Calculations on Fe5Co4Pd in P4/m with EAM (force field) yield an elastic stiffness constant C44 of 121.4 GPa, a polycrystalline Poisson's ratio ν (Hill average) of 0.340, a longitudinal sound velocity vl (polycrystalline) of 5.578 km s⁻¹, a S-wave velocity of the polycrystalline material of 2.747 km s⁻¹ and a Debye temperature from elastic constants of 404.7 K. With DFT (LDA), we obtain for Sb₂Te₃ (antimony telluride) in #166 an elastic stiffness constant C44 of 42.64 GPa. Calculations on Al₁₀CoMo in #148 with PET-OMat-S (machine-learned potential) yield an elastic stiffness constant C44 of 59.57 GPa. Calculations on Pb in Fm-3m with DFT-PBEsol yield an elastic stiffness constant C44 of 19.40 GPa. Measurements on it find a C44 of 14.4 GPa (fcc, single crystal, 298 K). Calculations on Al2AgCu in P-6m2 with EAM (force field) (remark: doubtful: it relaxed to a cell whose proportions differ from the given one's by over 8%) yield an elastic stiffness constant C44 of 22.54 GPa, a polycrystalline Poisson's ratio ν (Hill average) of 0.369, a longitudinal sound velocity vl (polycrystalline) of 4.934 km s⁻¹, a S-wave velocity of the polycrystalline material of 2.248 km s⁻¹ and a Debye temperature from elastic constants of 302.0 K. Calculations on InGa₂N₃ in #164 with PET-OMat-S (machine-learned potential) yield an elastic stiffness constant C44 of 98.24 GPa, a polycrystalline Poisson's ratio ν (Hill average) of 0.264, a longitudinal sound velocity vl (polycrystalline) of 6.606 km s⁻¹, a S-wave velocity of the polycrystalline material of 3.743 km s⁻¹ and a Debye temperature from elastic constants of 559.5 K. With DFT-PBE, we obtain for AlIn₂SbAs₂ in #119 (remark: doubtful) an elastic stiffness constant C44 of 31.83 GPa, a polycrystalline Poisson's ratio ν (Hill average) of 0.287, a Vickers hardness predicted by an empirical model of 3.671 GPa, a longitudinal sound velocity vl (polycrystalline) of 4.048 km s⁻¹, a S-wave velocity of the polycrystalline material of 2.214 km s⁻¹ and a Debye temperature from elastic constants of 237.9 K. With DFT-PBEsol, we obtain for MgSnCSe in R3m an elastic stiffness constant C44 of 6.84 GPa, a polycrystalline Poisson's ratio ν (Hill average) of 0.357, a longitudinal sound velocity vl (polycrystalline) of 3.975 km s⁻¹, a S-wave velocity of the polycrystalline material of 1.874 km s⁻¹ and a Debye temperature from elastic constants of 225.4 K. Calculations on ordered Hf₀.₅Zr₀.₅GeO₄ in #82 with MACE-MPA-0+D3(BJ) (machine-learned potential) yield an elastic stiffness constant C44 of 77.61 GPa, a polycrystalline Poisson's ratio ν (Hill average) of 0.312, a longitudinal sound velocity vl (polycrystalline) of 6.964 km s⁻¹, a S-wave velocity of the polycrystalline material of 3.641 km s⁻¹ and a Debye temperature from elastic constants of 553.0 K. With PET-OMat-S (machine-learned potential), we obtain for Fe₂RuLaO₆ in #146 an elastic stiffness constant C44 of 45.62 GPa. With MACE-MPA-0 (machine-learned potential), we obtain for In3GaS6 in R3 an elastic stiffness constant C44 of 15.61 GPa, a polycrystalline Poisson's ratio ν (Hill average) of 0.373, a longitudinal sound velocity vl (polycrystalline) of 4.748 km s⁻¹, a S-wave velocity of the polycrystalline material of 2.135 km s⁻¹ and a Debye temperature from elastic constants of 257.2 K. With PET-MAD-S 1.6 (machine-learned potential), we obtain for ordered HgS₀.₆Se₀.₄ in #160 an elastic stiffness constant C44 of 11.11 GPa, a polycrystalline Poisson's ratio ν (Hill average) of 0.384, a longitudinal sound velocity vl (polycrystalline) of 2.978 km s⁻¹, a S-wave velocity of the polycrystalline material of 1.294 km s⁻¹ and a Debye temperature from elastic constants of 144.0 K. With DFT-PBEsol, we obtain for fcc platinum an elastic stiffness constant C44 of 78.95 GPa. Experiment gives Pt (Fm-3m) a C44 of 76.5 GPa (fcc). Calculations on In₃P₂Sb in #156 with DFT (LDA) yield an elastic stiffness constant C44 of 24.38 GPa, a polycrystalline Poisson's ratio ν (Hill average) of 0.301, a Vickers hardness predicted by an empirical model of 4.127 GPa, a longitudinal sound velocity vl (polycrystalline) of 4.265 km s⁻¹, a S-wave velocity of the polycrystalline material of 2.275 km s⁻¹ and a Debye temperature from elastic constants of 250.1 K. With PET-MAD-S 1.6 (machine-learned potential), we obtain for ordered Ge₀.₂₅Si₀.₇₅ in #156 an elastic stiffness constant C44 of 44.32 GPa, a polycrystalline Poisson's ratio ν (Hill average) of 0.238, a Vickers hardness predicted by an empirical model of 8.048 GPa, a longitudinal sound velocity vl (polycrystalline) of 7.030 km s⁻¹, a S-wave velocity of the polycrystalline material of 4.123 km s⁻¹ and a Debye temperature from elastic constants of 495.1 K. Calculations on Cu₂Ba₂CS in #187 with PET-MAD-S 1.6 (machine-learned potential) yield an elastic stiffness constant C44 of 28.67 GPa and a polycrystalline Poisson's ratio ν (Hill average) of 0.395. Calculations on VZr₂ in #187 with SevenNet-0 (machine-learned potential) yield an elastic stiffness constant C44 of 16.97 GPa, a polycrystalline Poisson's ratio ν (Hill average) of 0.405, a longitudinal sound velocity vl (polycrystalline) of 4.432 km s⁻¹, a S-wave velocity of the polycrystalline material of 1.773 km s⁻¹ and a Debye temperature from elastic constants of 219.5 K. With MACE-MPA-0 (machine-learned potential), we obtain for BiRbO₂ in #166 an elastic stiffness constant C44 of 29.23 GPa, a polycrystalline Poisson's ratio ν (Hill average) of 0.274, a longitudinal sound velocity vl (polycrystalline) of 3.967 km s⁻¹, a S-wave velocity of the polycrystalline material of 2.215 km s⁻¹ and a Debye temperature from elastic constants of 273.6 K. Calculations on AgCuNiAl in F-43m with DFT-PBEsol yield an elastic stiffness constant C44 of 86.63 GPa and a polycrystalline Poisson's ratio ν (Hill average) of 0.413. Calculations on rhombohedral antimony in #166 with DFT-PBEsol yield an elastic stiffness constant C44 of 41.74 GPa. When it is measured, the C44 is 39.5 GPa (α-As type). Calculations on ordered W₀.₅Mo₀.₅STe in #187 with r2SCAN+rVV10 (remark: doubtful) yield an elastic stiffness constant C44 of 17.16 GPa and a polycrystalline Poisson's ratio ν (Hill average) of 0.204. Calculations on CrNb₄N₅ in #166 with PET-OMat-S (machine-learned potential) yield an elastic stiffness constant C44 of 143.2 GPa. With DFT-PBEsol, we obtain for WAl in P4/mmm (on the lattice of TiAl) an elastic stiffness constant C44 of 92.81 GPa. With SevenNet-l3i5 (machine-learned potential), we obtain for Cr4MnFeB4 in P4/m an elastic stiffness constant C44 of 207.2 GPa. With MACE-MPA-0 (machine-learned potential), we obtain for ordered Cs₀.₅K₀.₅NbO₃ in #123 an elastic stiffness constant C44 of 90.58 GPa, a polycrystalline Poisson's ratio ν (Hill average) of 0.238, a longitudinal sound velocity vl (polycrystalline) of 7.365 km s⁻¹, a S-wave velocity of the polycrystalline material of 4.319 km s⁻¹ and a Debye temperature from elastic constants of 591.9 K. With PET-OMAD-S (machine-learned potential), we obtain for Cd6S5Se in P-3m1 an elastic stiffness constant C44 of 38.13 GPa. With DFT-r2SCAN, we obtain for Ca₂H₃NO₆ in #189 (remark: doubtful: the cell is unstable against strain in DFT) an elastic stiffness constant C44 of 5.52 GPa and a polycrystalline Poisson's ratio ν (Hill average) of 0.389. With SevenNet-0 (machine-learned potential), we obtain for Hg₃S₂Te in #156 an elastic stiffness constant C44 of 6.90 GPa, a polycrystalline Poisson's ratio ν (Hill average) of 0.397, a longitudinal sound velocity vl (polycrystalline) of 2.665 km s⁻¹, a S-wave velocity of the polycrystalline material of 1.103 km s⁻¹ and a Debye temperature from elastic constants of 119.3 K. Calculations on AlCuSSe in #160 with PET-MAD-S 1.6 (machine-learned potential) yield an elastic stiffness constant C44 of 20.26 GPa. Calculations on Ga2AlSbAs2 in P3m1 with DFT-PBEsol yield an elastic stiffness constant C44 of 32.16 GPa. With PET-OMat-S (machine-learned potential), we obtain for VCrN2 in P63/mmc an elastic stiffness constant C44 of 244.5 GPa, a polycrystalline Poisson's ratio ν (Hill average) of 0.185, a longitudinal sound velocity vl (polycrystalline) of 9.888 km s⁻¹, a S-wave velocity of the polycrystalline material of 6.146 km s⁻¹ and a Debye temperature from elastic constants of 992.2 K. Calculations on AlCuTi₂ in #123 with EAM (force field) yield an elastic stiffness constant C44 of 45.17 GPa, a polycrystalline Poisson's ratio ν (Hill average) of 0.358, a longitudinal sound velocity vl (polycrystalline) of 4.973 km s⁻¹, a S-wave velocity of the polycrystalline material of 2.342 km s⁻¹ and a Debye temperature from elastic constants of 311.2 K.